Calculated properties

HfO2/SiO2 on Si(110), O atom (bonded to 3 Hf at 2.01 to 2.21 Å; 2.9 Å from the defect's centre; 2.9 Å into the amorphous HfO2 from the SiO2/HfO2 interface nearest the channel's upper face) at an O vacancy (charge 0; 3.5 Å into the amorphous HfO2 from the SiO2/HfO2 interface nearest the channel's upper face) in a stack; r²SCAN ΔSCF on HSE06 geometries (remark: atoms' shifts narrowly missed their lab check; one small model of the interface; not converged with the cell's size); O 1s core-level shift (CLS) referenced to the same atom in the defect-free cell -0.16 eV
HfSiO4 (hafnium orthosilicate) (space group I41/amd), vacancy–La complex (V_O–La_Hf), charge +2, spin 1/2, about C1 symmetry, nucleus: Si with 4 O at 1.60 to 1.65 Å, 1.65 Å from the atom with the most spin; r²SCAN on HSE06 geometries (remark: the defect's images may have set the spin's place; the isotropic part lacks core polarization); ²⁹Si isotropic hyperfine coupling constant 24.7 MHz; anisotropic ²⁹Si hyperfine constant b (A∥ = a + 2b) -0.64 MHz
perovskite SrZrO3 with 1 substitutional Sc_Zr and 1 interstitial H in 8 formula units, lowest arrangement found, stress-free, space group P1, pseudocubic axes a ≤ b ≤ c, single domain at 0 K and fixed strain; DFT-LDA (remark: the same calculation in r2SCAN+rVV10 missed its lab check; the cell is polar, so this may be a frozen ferroelectric's response); average static dielectric constant 30.4; static dielectric constant ε_0 in the a direction 27.5; static dielectric tensor component ε_bb 29.7; static dielectric constant along c 33.9
hexagonal lanthana (space group P-3m1), Sc dopant on a La site, charge -1, spin 1/2, about Cs symmetry, nucleus: Sc with 4 O at 2.00 to 2.02 Å, part of the defect, 3.52 Å from the atom with the most spin; PBEsol on HSE06 geometries (remark: not checked against measurements; the cell is far too small for this state); scandium-45 quadrupole coupling constant (QCC) -31.3 MHz
h-BN (space group P63/mmc), O on N's site next to O on N's site, at the measured lattice, charge -1, spin 1/2, about C1 symmetry, nucleus: B with 2 N at 1.45 to 1.48 Å and 1 B at 1.63 Å, 1.63 Å from the atom with the most spin; HSE06 hybrid DFT (remark: in a test radical the isotropic part was over 25% off the all-electron value); ¹¹B Fermi contact term A_iso 8.97 MHz; ¹¹B anisotropic hyperfine constant b (A∥ = a + 2b) 16.9 MHz
gaseous Ta(CH2SiMe3)Cl4, name: tetrachloro(trimethylsilylmethyl)tantalum; G0W0@ωB97X-D3(BJ)//ωB97X-D3(BJ) (remark: not checked against measurements); negative of the energy of occupied level 7 relative to vacuum, counted from the highest, degenerate levels grouped 12.3 eV; negative of the energy of occupied level 8 relative to vacuum, counted from the highest, degenerate levels grouped 13.0 eV; negative of the energy of occupied level 9 relative to vacuum, counted from the highest, degenerate levels grouped 13.5 eV; negative of the energy of occupied level 10 relative to vacuum, counted from the highest, degenerate levels grouped 13.6 eV; negative of the energy of occupied level 11 relative to vacuum, counted from the highest, degenerate levels grouped 13.9 eV; negative of the energy of occupied level 12 relative to vacuum, counted from the highest, degenerate levels grouped 14.1 eV
H interstitial near the interface between Al2O3 and As-terminated GaAs(001), 1.0 Å into the GaAs from interface 2, the lower As-terminated (001) face of GaAs against Al2O3, bonded to 1 As at charge +1, bonded to 1 As at charge -1, Fermi level at the VBM of GaAs, against H2 molecules; r2SCAN meta-GGA (remark: one site in one model; not checked against measurements); formation energy (q = +1) -0.67 eV; formation energy (q = 0) 0.45 eV; formation energy (q = -1) 0.78 eV
Ge–Si bond cleavage in GeH(SiH3)(OH)-SiH3 (a cluster model of SiGe) by NH2O⁻ in aqueous solution, 3 further explicit waters, etchant at 1 mol/L, direct path with no adduct; ωB97M-V/SMD//B3LYP-D4 (remark: this method missed its lab check; the change with temperature is unreliable; ωB97M-V's barriers for Ge and SiGe are far above those from measured etch rates); effective activation Gibbs energy at 80 °C (maximum rise above the lowest preceding minimum, reactants included) 91.7 kJ/mol; log₁₀(k_TST/s⁻¹) per bond (80 °C, [etchant] = 1 M) -0.7
monoclinic zirconium dioxide (space group P21/c), Si–Cl complex (Si_Zr–Cl_O), charge +1, on the O site with 3 Zr at 2.05 to 2.16 Å, atom: Si with 5 O at 1.71 to 1.86 Å and 1 Cl at 2.32 Å, part of the defect; HSE06 ΔSCF on r²SCAN geometries (remark: such values missed their lab check; the frozen core may make Si's shifts 10 to 20% too large); ΔE_B(Si 2p) relative to Si_Zr (q = 0) 0.34 eV
the aqueous cleavage of the Sn-O bond of Sn(OH)3-OSn(OH)3 (a cluster model of SnO2) by H3PO4, no further explicit waters, etchant at 1 mol/L, a path on which the metal first binds the new group; PBE0-D3(BJ)/SMD//B3LYP-D4 (remark: this method missed its lab check; the change with temperature is unreliable; the metal has fewer neighbors than in many solids, so may react far more easily than its film; the metal may hold too few waters; ωB97M-V's barriers on metals are below measured ones; forms with a further bridge, which can be much lower, were left out); log₁₀(k_TST/s⁻¹) per bond (80 °C, [etchant] = 1 M) 6.2; log₁₀(k_TST/s⁻¹) per bond (160 °C, [etchant] = 1 M) 7.4
P21/c monoclinic HfO2 with cation-site V (12.5%) and anion-site N (6.25%), stress-free, one quasi-random Hf28V4O60N4 cell; r²SCAN+rVV10 (remark: not checked against measurements); average ion-clamped dielectric constant ε_∞ 5.03
Al(CH3)F(ads) → Al(CH3)(ads) + F(ads) on RuAl(110) with mixed Al/Ru termination; r²SCAN+rVV10//rev-vdW-DF2 (remark: the same calculation in rev-vdW-DF2 missed its lab check; the slab's lower magnetic state isn't used; the top lies below the separated reactants or products); E_TS − E_IS, with the adsorbed reactant as initial state 0.50 eV
AlH3(NMe3) adsorbed on bare CoSi2(111), ending in a Si-Co-Si trilayer, coverage 0.91 per nm², intact; r²SCAN+rVV10 (remark: at best metastable, as a reacted form is lower in r2SCAN+rVV10); energy cost of distorting the adsorbate from its free geometry to its adsorbed geometry 1.50 eV
B-substituted diamond (Fd-3m, B/(B+C) = 3.12%, B content 5.5×10²¹ cm⁻³), periodic array of neutral dopants, at the undoped r2SCAN lattice, no spin-orbit coupling; LAK on r²SCAN geometries (remark: the same calculation in HSE06 missed its lab check); calculated band gap change of the undoped host at the same hole concentration in a jellium background 0.054 eV; Drude effective mass of the pure host with as many valence-band holes on a homogeneous negative background 0.549 mₑ; unscreened plasma energy E_p of the host crystal with the same hole density compensated by jellium instead of dopant ions 3.73 eV
fluorinated monoclinic HfO2(-111), with 18.3 F per nm², surface Hf atom (bonded to 4 F and O, and to 2 N of the adsorbate; 0.1 Å below the adsorbate-free surface's top heavy atom) beside intact adsorbed SiH(NMe2)3, coverage 0.76 per nm²; r²SCAN+rVV10 (remark: the surface is metastable, as it has a lower form; a bond of the surface opens); Hf-F bond length (min) 1.91 Å; longest Hf-F bond distance 2.14 Å; Hf–O bond length 2.07 Å; distance from Hf to the nearest N atom of the adsorbate 2.33 Å; length of the longest hafnium–nitrogen bond to the adsorbed species 2.46 Å
non-crystalline Ga-Zn oxide of metal composition Ga:Zn = 1:2, Ga atom (bonded to 4 O; 3.34 Å from the defect) at an O vacancy holding one H (charge +1; as H on metal; the missing O was bonded to 1 Ga and 3 Zn; nearest metals Zn at 1.8 Å, Zn at 1.9 Å, Zn at 2.8 Å, Ga at 3.0 Å and Zn at 3.2 Å); HSE06 on r²SCAN geometries (remark: such values missed their lab check; a learned potential made the glass; includes a lasting rearrangement of the glass); C_Q(⁷¹Ga) 14.2 MHz
MgZnSe2 (magnesium zinc selenide) (space group P-4m2), Ru interstitial, an ordered alloy, in the growth that favours it most, with chemical potentials relative to the elements of 0 eV for Ru; r²SCAN+rVV10 with HSE06 band edges (remark: a lower state may be missing; an unsure finite-size correction; not checked against measurements); defect formation energy of the +3 charge state for E_F at the valence band edge 0.91 eV
bare, unpassivated (001) surface of the C54 polymorph of TiSi2, Sn atom (bonded to 2 N, and to 2 Si of the surface) of intact adsorbed Sn(NMe2)4, coverage 0.64 per nm²; r²SCAN+rVV10 (remark: the thin slab distorts; the surface is metastable, as it has a lower form; partly dissociated, with a bond stretched by over 18%; at best metastable, as a reacted form is lower); Sn–N bond length 2.08 Å; adsorbate–substrate bond distance d(Sn–Si) 2.79 Å; vertical position with respect to the top non-H surface atom prior to adsorption 2.3 Å
wurtzite GaN (space group P63mc), Ge on Ga's site next to In on Ga's site, charge +1, atom: In with 4 N at 2.09 to 2.14 Å, part of the defect; r²SCAN ΔSCF (remark: such values missed their lab check, which had only other elements); ΔE_B(In 3d) relative to In_Ga (q = 0) 0.48 eV; initial-state contribution to the In 3d core-level shift relative to substitutional In on the Ga site in charge state 0 0.47 eV; final-state component of the In 3d CLS (vs. In_Ga with q = 0) 0.01 eV
HfZrO4 (HZO) (space group Pc), H–La complex (H_i–La_Hf), polar orthorhombic phase, Hf and Zr in alternate (001) planes, charge -1, spin 1/2, about C1 symmetry, nucleus: Zr with 7 O at 2.07 to 2.30 Å, with the most spin; DD-PBE0 on HSE06 geometries (remark: this charge is never the stable one); Voronoi atomic spin population ρ 0.307 electrons
P6_3mc ZnO with a substitutional Bi_Zn concentration of 5.9×10²⁰ cm⁻³ (1.39% of Zn sites), periodic array of neutral dopants, at the undoped r2SCAN lattice, site symmetry 3m; r2SCAN meta-GGA (remark: not checked against measurements); mean NN distance d_NN of Bi 2.214 Å; distance from Bi to its closest neighboring atom 2.206 Å; largest first-shell Bi–neighbor separation 2.237 Å; Bi off-center displacement 0.01 Å; mean nearest-neighbour distance at the substitution site in the pristine host 1.973 Å
W(110)/monoclinic HfO2(010)/W(110) with an excess of 5.6 O atoms nm⁻², Hf atom (bonded to 8 O at 2.01 to 2.36 Å; bonded to the added O; 3.1 Å into the monoclinic HfO2(010) from the electrode's outer plane) at interstitial O (1.3 Å outside the electrode's outer plane) in a stack; r2SCAN meta-GGA (remark: one small model of the interface); ground-state Bader charge of Hf 2.74 e; core-hole-induced increase in on-site electron occupation for bands within about 1 eV of E_F 0.37
rutile TiO2 (space group P42/mnm), Mn on Ti's site, net spin 3 μB at charge 0 and 4 μB at charge -1; HSE06 hybrid DFT (remark: depends on the cell's size; such values missed their lab check); structural relaxation energy of the q = 0 state from the atomic positions of the q = -1 state 1.11 eV; Huang–Rhys S of the final charge state 0 after a vertical transition at the geometry of charge state -1 31; effective phonon energy at charge 0, 0/-1 configuration coordinate 31 meV; structural relaxation energy of the q = -1 state from the atomic positions of the q = 0 state 1.13 eV; Huang–Rhys S of the final charge state -1 after a vertical transition at the geometry of charge state 0 30; effective phonon energy at charge -1, 0/-1 configuration coordinate 32 meV
the reaction MoF5* + SiCl3* → MoF4* + SiCl3F* on Mo/Si-terminated tetragonal MoSi2(110); rev-vdW-DF2 (remark: this method puts whole depositions too far uphill); energy change of the surface reaction, each species adsorbed on its own -0.99 eV